Simulation summary

| crystal | symmetry | system | functional | remark | result |
|---|---|---|---|---|---|
| a (101) superlattice of rutile TiO2 and HfO2 | - | 1 and 1 cation planes in turn, stress-free, space group Pc, the ideal rutile cell's axes | DFT (PBEsol) | the same calculation in PBEsol on the r2SCAN+rVV10 structure missed its lab check | optical dielectric constant along the a axis 5.47; optical dielectric constant along the b axis 5.63; c-axis electronic dielectric constant 6.36 |
| the reaction Al(C2H5)2(CH3O)* → Al(C2H5)2* + CH3O* on Al-terminated Al3Ta(110) | - | - | optB88-vdW//rev-vdW-DF2 | the same calculation in rev-vdW-DF2 missed its lab check; the top lies below the separated reactants or products | E$_{TS}$ − E$_{IS}$, with the adsorbed reactant as initial state 0.45 eV; E$_{TS}$ − E(gas-phase reactant) -1.71 eV |
| a-MoO$_{3}$ with 4.1 OH/nm² (Mo native oxide model) | - | reaction O-H* + HfCl4 → O-HfCl3* + HCl at a full inhibitor layer of (dimethylamino)trimethylsilane (bound by SiMe3(NMe2) + H* → SiC3H9* + C2H7N; 2.7 per nm²), less one molecule per cell,, 1.46 nm² cell | HSE06-D3(BJ)//r2SCAN+rVV10 | not checked against measurements; a surface atom is drawn up, over an unknown barrier; one patch of a glass that a learned potential made | reaction energy to the adsorbed products, relative to the separated reactants -0.38 eV; overall reaction energy, separated reactants to separated products -0.05 eV |
| ordered Hf$_{0.5}$Zr$_{0.5}$O$_{2}$ | Pc | pair made of interstitial hydrogen and a fluorine atom occupying an oxygen lattice site, polar orthorhombic phase, Hf and Zr in alternate (001) planes, charge -1, spin 1/2, on the O site with 1 Hf and 2 Zr at a mean 2.11 Å, about C1 symmetry, nucleus: Zr with 6 O at 2.12 to 2.48 Å, 1 F at 2.15 Å and 1 H at 2.16 Å, with the most spin | r2SCAN on HSE06 geometries | hardly checked against measurements for such a metal; this charge is never the stable one; the orbital term is left out, and may be large; the isotropic part lacks core polarization; in a test radical the isotropic part was over 25% off the all-electron value | ⁹¹Zr dipolar hyperfine term T (A∥ = a$_{iso}$ + 2T) -10.4 MHz |